crystal; space group; system; measured; theory; remark; result
Mg3Sr4; -; film, in (110) orientation,, t ≈ 9 Å, outermost Mg atoms replaced with Ca; -; LDA; -; near-Fermi-level density of states (DOS, window half-width ≈ 0.2 eV) 1.064 states/eV per atom
Ga2Ti6C; P4/mmm; Nb dopant on a Ti site (Nb_Ti) (12-fold site), 1/24 substitution; -; r2SCAN; -; "unit-cell parameter a 4.130 Å; cell parameter along the c axis 7.979 Å; ⟨d⟩ from the doped site to its 12 NNs 2.866 Å; relative change in mean atomic volume 0.132 %"
Zn3Be2Se5; R3m; neutral missing Se atom (v_Se) (site 3 of 5), 40-atom simulation cell, with respect to the elemental phases; -; MACE-MPA-0 (machine-learned potential); -; defect formation enthalpy ΔHf 3.53 eV
KAsF6; C2/m; (010) facet, 7.7 Å thick film; -; PBEsol; -; ionisation energy 9.75 eV
AlAg6; C2/m; Au dopant on an Ag site (Au_Ag) (next to 11 Ag and 1 Al), 1/24 substitution; -; HSE06; -; near-Fermi-level density of states (DOS, window half-width ≈ 0.4 eV) 0.234 states/eV per atom
ordered Sc3AsSe0.5S1.5; C2; -; -; r²SCAN+rVV10; doubtful: it includes the strain energy of another functional's geometry; mixing energy relative to Sc3AsSe2 and Sc3AsS2 in the Immm structure 1.977 meV atom⁻¹
Li; Im-3m; -; bulk modulus = 11.6 GPa (300 K); PBEsol; -; bulk modulus K 14 GPa
NaBH3; P-1; -; -; HISS; -; computed direct band gap 6.568 eV
chalcopyrite-type CuPN2; -; -; -; HSE06; -; "computed maximum bandgap in the neighbourhood of the Fermi energy 3.333 eV; computed HOMO-LUMO energy gap ΔEHL 3.333 eV"
Ti5Ba2O9; P4/mmm; -; -; PBEsol; -; near-Fermi-level density of states (DOS, window half-width ≈ 0.4 eV) 0.340 states/eV per atom
TiV5Sb2; P-4m2; In substituting for Sb, 1 in 8; -; HSE06; -; near-Fermi-level density of states (DOS, window half-width ≈ 0.4 eV) 0.725 states/eV per atom
RhRu4Ti5; P4/mmm; (101) facet, 12.0 Å thick film; -; r²SCAN+SOC; -; WF 3.65 eV
Hf3SnS8; P2/m; -; -; HSE06+D3(BJ); -; electron band mass 0.42 m₀
orthorhombic ZnCu2SiS4; -; Ni dopant on a Cu site (Ni_Cu), 1/8 substitution; undoped ZnCu2SiS4 (orthorhombic, wurtzite-derived, Pmn21): band gap = 3.04 eV; DD-RSH-CAM; -; "computed maximum bandgap in the neighbourhood of the Fermi energy 3.057 eV; computed HOMO-LUMO energy gap ΔEHL 3.057 eV; net μ_spin per cell 1 Bohr magnetons; highest spin magnetic moment among all atomic sites 1.007 Bohr magnetons"
Bi2Rh3S2; I213; Br dopant on a S site (Br_S), 1/8 substitution; -; MS-PBEl; doubtful: it includes the strain energy of another functional's geometry; energy of substitution 0.92 eV
RhFeBaP2; I-4m2; (100) facet, 3.8 Å thick film; -; PBEsol; -; surface energy 1.40 J/m2